First-principles data

When lithium thorium arsenide (LiThAs) (space group I4/mmm, #139) is calculated with r2SCAN, the shear modulus of elasticity is 47.2 GPa and the modulus of elasticity is 114 GPa. When barium lanthanum zinc oxide (BaLa2ZnO5) (space group I4/mcm, #140) is calculated with r2SCAN, the shear modulus of elasticity is 59 GPa and the modulus of elasticity is 152 GPa.